At the r2SCAN+rVV10 level, Zr2VCo2Cu (space group C2/m) shows a N(E) within ~0.4 eV of E_F of 0.995 states/eV per atom.